amorphous MoO3 with 4.1 OH per nm² (a model of molybdenum's native oxide), reaction O-[C3H9Si]* + MoO2Cl2 → O-MoOCl2(O[C3H9Si])* at a full inhibitor layer of (dimethylamino)trimethylsilane (bound by SiMe3(NMe2) + H* → SiC3H9* + C2H7N; 2.7 per nm²), less one molecule per cell,, 1.46 nm² cell
functional: optB88-vdW//r²SCAN+rVV10
remark: not checked against measurements; from a constrained structure, not a true saddle; one patch of a glass that a learned potential made
transition-state energy (relative to the separated reactants): 1.35 eV
activation barrier (from the adsorbed state): 2.39 eV

dissociation of adsorbed CH3C(CH2)CH3 into adsorbed CH3C(CH)CH3 and an adsorbed H atom on Al-terminated γ-TiAl(110)
functional: RPBE//rev-vdW-DF2
remark: not checked against measurements
reaction energy (each species adsorbed separately): 0.22 eV

the aqueous conversion of [HfF3(H2O)5]⁺ (dodecahedral, singlet) to [HfF3(H2O)3]⁺ (octahedral, singlet), balanced by liquid water
functional: LC-ωPBE-D3(BJ)/SMD//B3LYP-D4 with no outer waters
remark: not checked against measurements; a structure keeps a stray imaginary mode
standard Gibbs energy change at 25 °C: -13.2 kJ/mol

the sublimation In2(mmp)2(Me)4(s) → In2(mmp)2(Me)4(g), molecular crystal, space group P21/c, 2 formula units per primitive cell
functional: r²SCAN-D4//rev-vdW-DF2
remark: the same calculation in rev-vdW-DF2 missed its lab check on differences between like compounds
static sublimation energy (no vibrations): 110.2 kJ/mol
sublimation enthalpy at 298 K (estimated as the static energy minus 2RT): 105.3 kJ/mol
D4 dispersion part of the static sublimation energy: 73.1 kJ/mol

Si(OSiH3)(OH)2-OH cluster model of SiO2 in the second intermediate state of silicon–oxygen bond scission by HF2⁻ in water, 3 further explicit waters, etchant at 1 mol/L, associative path; at this point: adduct
functional: B3LYP-D4/C-PCM
Si-O distance (bond to the leaving group): 1.815 Å
Si-F distance (new bond): 1.733 Å
angle between the new bond and the bond to the leaving group: 179 degrees

the gas-phase dissociative electron attachment e⁻ + RuF2(OH) → RuF(OH)⁻ + F
functional: PBE0-D3(BJ)//ωB97X-D3(BJ)
remark: not checked against measurements
thermochemical threshold energy at 0 K: 1.91 eV

α-cristobalite SiO2(101) with single silanols (one OH per surface Si) at 4.9 per nm², reaction O-H* + SiPh(OMe)3 → O-SiPh(OMe)2* + MeOH (first ligand exchange), 1.63 nm² cell
functional: rev-vdW-DF2//r²SCAN+rVV10
remark: not checked against measurements
adsorption energy before reaction (negative if bound): -1.07 eV
reaction energy (from the separated reactants to the separated products): -0.58 eV
reaction energy (from the separated reactants to the separated products, at the best site found): -0.84 eV
reaction energy (from the separated reactants to the adsorbed products, before desorption): -0.97 eV
desorption energy of the gaseous product: 0.39 eV

amorphous-phase Ga2O3, Ga atom (neighbours O at 1.89, 1.90, 1.98, 2.02, 2.08 and 2.11 Å; nearest metal Ga at 2.94 Å; 4.27 Å from the defect) at an O vacancy (charge +1; the missing O was bonded to 4 Ga; nearest metals Ga at 1.7 Å, Ga at 2.1 Å, Ga at 2.2 Å, Ga at 2.3 Å and Ga at 3.3 Å)
functional: r2SCAN meta-GGA
remark: a learned potential made the glass; this form is never the stable one in HSE06
net s spin on the atom (in its PAW sphere): 0.003 electrons
net p spin on the atom (in its PAW sphere): 0.003 electrons
net d spin on the atom (in its PAW sphere): 0.002 electrons

amorphous InGaZnO4 with 6.9 OH/nm², reaction O-AlMeCl* + H2O → O-AlCl(OH)* + CH4 (co-reactant's ligand exchange; following O-H* + AlMe2Cl → O-AlMeCl* + CH4; the grafted Al is bonded to one O and one OH of the surface), 1.16 nm² cell
functional: r²SCAN+rVV10
remark: not checked against measurements; one patch of a glass that a learned potential made
adsorption energy before reaction (negative if bound): -0.95 eV

a-InGaZnO (In:Ga:Zn = 1:2:1), Ga atom (bonded to 4 O; 2.12 Å from the defect) at an O vacancy (charge +2; the missing O was bonded to 1 In and 2 Ga; nearest metals In at 1.8 Å, Ga at 2.1 Å, Ga at 2.9 Å, Zn at 3.2 Å and Ga at 3.3 Å)
functional: HSE06 on r²SCAN geometries
remark: such values missed their lab check; a learned potential made the glass
quadrupole coupling C_Q of ⁷¹Ga: 22.7 MHz

H/Si(001)-(2×1), H-covered everywhere but the reaction site, reaction SiH3CH3(g) → SiH2CH3* + H* (dissociative adsorption) at neighbouring atoms of two dimers in one row (bare Si and bare Si), 2.36 nm² cell
functional: r²SCAN+rVV10
length of the new Si-Si bond in the product: 2.34 Å
length of the new H-Si bond in the product: 1.49 Å

amorphous Ga-Zn oxide (Ga:Zn = 1:1), O atom (bonded to 2 Ga and 2 Zn; to 2 Ga and 1 Zn without the defect; 2.50 Å from the defect) at an O vacancy holding one H (charge -1; as H on metal; the missing O was bonded to 1 Ga and 3 Zn; nearest metals Ga at 1.5 Å, Zn at 1.7 Å, Zn at 1.8 Å, Zn at 2.0 Å and Ga at 3.3 Å)
functional: r2SCAN meta-GGA
remark: not checked against measurements; a learned potential made the glass; metals trap two of the electrons, and in HSE06 such forms are almost never as stable as charge +1; without the cell's charged background, about 0.2 eV higher per unit of positive charge; with the core hole its sign may differ
initial-state O 1s binding-energy shift (relative to its element's mean in the defect-free film): -0.01 eV
initial-state O 1s binding-energy shift (relative to the same atom without the defect): 0.16 eV

amorphous Si3N4 surface bearing 4.3 fluorine atoms and 4.3 NH groups per square nanometer, etch step (*N)3SiF + COF2(g) → (*N)2SiF2 + *N(COF) (COF2 breaking the Si-N back bond), at the Si that starts bonded to F at 1.58, N at 1.73, N at 1.77 and N at 1.80 Å, whose 1.77 Å bond breaks, 1.16 nm² cell
functional: RPBE//r²SCAN+rVV10
remark: r2SCAN+rVV10 missed its lab check on barriers; its edge-sharing tetrahedra may be unusually reactive; one patch of a glass that a learned potential made; one site of one small amorphous model; the surface is metastable, as it has a lower form
activation barrier (from the adsorbed state): 1.12 eV
transition-state energy (relative to the separated reactants): 1.53 eV
reverse barrier: 1.84 eV
overall barrier (largest rise from any state to a later one): 1.53 eV

hydroxylated m-HfO2(-111) with 2.3 terminal and 2.3 bridging OH/nm², etch step *Hf + *OH + HCl(g) → *Hf-Cl + H2O(g) (HCl turning OH into H2O), 1.31 nm² cell
functional: RPBE//r²SCAN+rVV10
remark: not checked against measurements
adsorption energy before reaction (negative if bound): 0.01 eV
reaction energy (from the separated reactants to the separated products, at the best site found): -0.40 eV

reaction Ti(HI)N* → TiN* + HI* on N/Ti-terminated TiN(100)
functional: rev-vdW-DF2
Ti-I distance in the transition state (breaking bond): 3.37 Å
magnitude of the transition state's imaginary frequency (rigid slab): 21 cm-1
net Bader charge on the adsorbate in the transition state: -0.19 e
zero-point correction to the forward barrier: 0.02 eV

gas-phase dissociative ionization e⁻ + IrMeF → IrMe + F⁺ + 2 e⁻
functional: B2GP-PLYP-D3(BJ)//ωB97X-D3(BJ)
remark: not checked against measurements; a ground state's spin is unsure
thermochemical threshold energy at 0 K: 21.37 eV

MoF4 adsorbed on Si-terminated t-MoSi2(112)
functional: RPBE//rev-vdW-DF2
remark: the same calculation in rev-vdW-DF2 missed its lab check; some starts fell apart, so it may be short-lived
adsorption energy (negative if bound): -1.91 eV
formation energy (against Mo(s), HF(g) and H2(g)): -1.94 eV

a-InGaZnO (In:Ga:Zn = 4:2:3), Ga atom (bonded to 5 O; 3.82 Å from the defect) at an O vacancy holding one H (charge +1; as H on metal; the missing O was bonded to 2 In and 1 Ga; nearest metals Ga at 1.6 Å, In at 2.1 Å, In at 2.9 Å, In at 3.1 Å and Ga at 3.2 Å)
functional: r2SCAN meta-GGA
remark: such values missed their lab check; a learned potential made the glass
quadrupole coupling C_Q of ⁷¹Ga: -19.1 MHz
field-gradient asymmetry η: 0.66

tetragonal (P42/nmc) Hf0.5Zr0.5O2 with C on 3.12% of the cation sites, stress-free, one quasi-random Zr16Hf15CO64 cell
functional: r2SCAN meta-GGA
remark: not checked against measurements; the tetragonal cell is distorted, and is tetragonal only on average
mean optical permittivity: 4.79

hydroxylated α-Al2O3(0001), with 15.3 bridging OH per nm², band of the bend of OH bonded to two Al (the 3rd highest in wavenumber of 3 such; one mode per cell) at the reacting site after the step O-H* + SiMe3(NMe2) → O-SiMe3* + HNMe2, 1.4 nm² cell
functional: rev-vdW-DF2
remark: such values missed their lab check in r2SCAN+rVV10; the product may have lower forms; less sure, as it couples to atoms that were held
harmonic wavenumber: 767 cm-1

gas-phase ion-pair process e + GeH2I → GeH2⁺ + I⁻ + e with the cation as an ion–neutral complex
functional: B2GP-PLYP-D3(BJ)//ωB97X-D3(BJ)
remark: not checked against measurements
thermochemical threshold energy at 0 K: 7.72 eV

V_O near the interface of orthorhombic Hf0.5Zr0.5O2 with its (100) face on amorphous SiO2, 0.3 Å into the orthorhombic Hf0.5Zr0.5O2 from interface 1
functional: TASK
remark: one site in one model; a metastable level in HSE06; the same calculation in HSE06 missed its lab check
transition level above valence band of orthorhombic Hf0.5Zr0.5O2 (+2/+1): 4.04 eV
transition level above valence band of orthorhombic Hf0.5Zr0.5O2 (+1/0): 2.88 eV

Mo(110)-(2×1)-O (θ = 1/2, 3-fold hollow sites), surface Mo atom (bonded to 2 O and 10 Mo, and to C of the adsorbate; 1.0 Å below the adsorbate-free surface's top heavy atom) beside reacted HfCp2Me2 (split into C11H13Hf (on O) and CH3 (on Mo)), coverage 0.89 per nm²
functional: RPBE ΔSCF on r²SCAN+rVV10 geometries
remark: its lab check passed, but had no case like this; other products may be lower
core-level Mo 3d5/2 binding energy (from the Fermi level, calibrated to one measured line): 228.31 eV
core-level Mo 3d5/2 binding-energy shift (relative to the substrate's own line): 0.41 eV

GaP (F-43m), In on Ga's site at the coherent twin boundary on (111), a rotation twin, charge 0, relative to its site in the bulk
functional: PBEsol on rescaled r²SCAN geometries (VASP)
remark: not checked against measurements
site energy (1.2 Å from the fault's middle towards the anion face, in hexagonal stacking): -0.023 eV
site energy (2.0 Å from the fault's middle towards the cation face, in cubic stacking): -0.010 eV

gas-phase dissociative ionization e⁻ + AlH3(NEtMe2) → AlH2(NEtMe2) + H⁺ + 2 e⁻
functional: B2GP-PLYP-D3(BJ)//ωB97X-D3(BJ)
remark: not checked against measurements
thermochemical threshold energy at 0 K: 17.26 eV

monoclinic ZrO2 (#14), silicon incorporated on the zirconium sublattice (Si_Zr), in its lowest form at each charge
functional: DD-r²SCAN
remark: not checked against measurements
relaxation volume (charge -1, Fermi level at the valence band top): 6.0 Å³
relaxation volume (charge -1, Fermi level at the conduction band bottom): 5.7 Å³

a-InGaZnO (In:Ga:Zn = 1:3:2), 36 Ga atoms, defect-free, quenched sample 1
functional: r2SCAN meta-GGA
remark: not checked against measurements; a learned potential made the glass
mean initial-state Ga 1s binding-energy shift (of the 28 bonded to 4 O, relative to the mean of all): -0.01 eV
mean initial-state Ga 1s binding-energy shift (of the 7 bonded to 5 O, relative to the mean of all): 0.11 eV

amorphous Si42C10O64 cell representing H-free SiOC with 9 at.% C, one CO molecule
functional: transition-state theory on rev-vdW-DF2 on r²SCAN+rVV10 geometries
remark: not checked against measurements; the glass is a bond-switching model; for the intact gas, which may also react with the glass; uncertain by an order of magnitude or more; a real film may be far more permeable
log10 of the permeability in mol/(m s Pa) (dilute gas, 25 °C, median over 5 cells): -27.2
log10 of the permeability in mol/(m s Pa) (dilute gas, 200 °C, median over 5 cells): -22.8
log10 of the permeability in mol/(m s Pa) (dilute gas, 400 °C, median over 5 cells): -20.5
log10 of the permeability in mol/(m s Pa) (dilute gas, 900 °C, median over 5 cells): -18.1

clean ruthenium (0001) surface, reaction CH3S* → CH3* + S* at a full inhibitor layer of methanethiol (bound by MeSH → CH3S* + ½ H2; 6.3 per nm²), 1.57 nm² cell
functional: r²SCAN+rVV10
Bader charge of the reacting Ru atom at the transition state: 0.14 e
Bader charge of the reacting C atom at the transition state: -0.18 e
Bader charge of the reacting S atom at the transition state: -0.36 e

polar orthorhombic (Pca21) Hf0.5Zr0.5O2 with Ti on 6.25% of the cation sites, (001) film at -1% biaxial strain, one quasi-random Hf15Zr15Ti2O64 cell
functional: r2SCAN meta-GGA
remark: not checked against measurements
mean static permittivity (at fixed strain): 25.0
static permittivity normal to the film (at fixed strain): 26.6
mean optical permittivity: 5.00
static permittivity along the long axis a (at fixed strain): 21.6
static permittivity along b (at fixed strain): 26.8
static permittivity along the polar axis c (at fixed strain): 26.6

an isolated pair of neutral V and Br atoms, lowest electronic state found, relative to the separate atoms
functional: scalar-relativistic CCSD(T)
remark: not checked against measurements
interaction energy (0.9 Å apart): 185.6 eV
interaction energy (1 Å apart): 117.8 eV
interaction energy (1.1 Å apart): 75.52 eV
interaction energy (1.2 Å apart): 49.16 eV
interaction energy (1.3 Å apart): 31.23 eV
interaction energy (1.4 Å apart): 19.47 eV

gaseous Ru(acac)(cod)⁺, triplet, cation of: (acetylacetonato)(1,5-cyclooctadiene)ruthenium
functional: ωB97M-V//ωB97X-D3(BJ)
electronic energy of the singlet relative to the triplet: 0.28 eV